{"formula": "TiP-type HfP", "xc": "r2SCAN meta-GGA", "unscreened Drude plasma frequency ħω_p [eV]": 3.37, "lowest principal unscreened plasma frequency [eV]": 2.57, "lowest plasmon excitation energy [eV]": 19.93, "plasmonic quality factor −ε1/ε2 at 633 nm": 0.09, "αs (opaque sample) [%]": 44, "VLT (10 nm film) [%]": 26}
{"formula": "C₂₀H₂₈Cd₃N₂O₂₀", "sg": "#2", "xc": "r2SCAN+SOC", "valence-band spin splitting [meV]": 0.00, "spin-splitting parameter α of the valence band [eV Å]": 0.00, "CB spin splitting [meV]": 0.00, "linear spin-splitting coefficient of the conduction band [eV Å]": 0.00}
{"formula": "potassium sodium thallium chloride K₂Na₃TlCl₆", "sg": "#12", "xc": "r2SCAN+rVV10", "ΔHf [eV/atom]": -2.01}
{"formula": "gold tin antimonide AuSn₂Sb₂", "sg": "#55", "xc": "r2SCAN+rVV10", "worst-axis resistivity scaling figure of merit ρ0 × λ [×10⁻¹⁶ Ω m²]": 18.5}
{"formula": "C₇H₁₀N₂O₂", "sg": "#2", "xc": "r2SCAN+rVV10", "energy spacing of the two uppermost valence bands [eV]": 0.03}
{"formula": "barium lanthanum ruthenium oxide Ba₄LaRu₃O₁₂", "sg": "#8", "xc": "r2SCAN shifted to the HSE06 gap", "long-wavelength index of refraction": 2.46, "ion-clamped dielectric constant": 6.06, "n at 589 nm": 3.24, "birefringence Δn at long wavelengths": 0.557, "optical anisotropy Δn (589 nm)": 1.744, "absorption threshold for vertical transitions at α = 1 μm⁻¹ [eV]": 1.71}
{"formula": "Tl2BaBe2F8", "sg": "R-3m", "xc": "r2SCAN+rVV10 shifted to the HSE06 gap", "absorption threshold for vertical transitions at α = 1 μm⁻¹ [eV]": 6.22, "theoretical absorption edge offset above Eg [eV]": 0.12, "absorption threshold for vertical transitions at α = 10 μm⁻¹ [eV]": 6.22, "direct contribution to the absorption coefficient at 589 nm [per μm]": 0.00, "ideal solar cell efficiency for a 0.5 μm thick absorber with direct absorption only [%]": 0.0}
{"formula": "intermetallic Zr₄IrBi₂", "sg": "#140", "xc": "r2SCAN meta-GGA", "ratio of absorption cross-section to particle volume for a small sphere suspended in water at wavelengths of 400 to 700 nm [μm²/μm³]": 13, "ratio of absorption cross-section to particle volume for a small sphere suspended in water at wavelengths of 700 to 1350 nm [μm²/μm³]": 4.7}
{"formula": "FeCrF5", "sg": "P-1", "xc": "r2SCAN+U", "m*_DOS (electrons) [m₀]": 1.5, "conduction band effective density of states Nc at 300 K [cm⁻³]": 4.5e+19, "E(next same-spin CB) − E(lowest CB) [eV]": 0.21, "spin splitting between the conduction band edges [eV]": 0.06, "effective mass of a hole (m*h) [m₀]": 17, "m*_DOS,h [m₀]": 17}
{"formula": "Ba2Cu2FeO6", "sg": "C2/m", "xc": "r2SCAN+U", "barium 5p occupation number per atom": 5.9, "barium 5p band centre (filled states only, Fermi level at zero) [eV]": -11.43, "copper 3d occupation number per atom": 9.3, "copper 3d band centre (filled states only, Fermi level at zero) [eV]": -3.95, "iron 3d occupation number per atom": 5.6, "iron 3d band centre (filled states only, Fermi level at zero) [eV]": -5.96}
{"formula": "C₈H₅NO", "sg": "#14", "xc": "r2SCAN+rVV10", "carbon 2p occupation number per atom": 2.7, "carbon 2p band centre (filled states only, valence band top at zero) [eV]": -4.61, "hydrogen 1s occupation number per atom": 0.7, "hydrogen 1s band centre (filled states only, valence band top at zero) [eV]": -5.49, "oxygen 2p occupation number per atom": 4.6, "oxygen 2p band centre (filled states only, valence band top at zero) [eV]": -3.13}
{"formula": "CaMg14CrO16", "sg": "Pmmm", "xc": "r2SCAN+U", "effective valence band density of states (300 K) [cm⁻³]": 2.9e+20, "energy separation to the next valence band of the same spin [eV]": 1.37}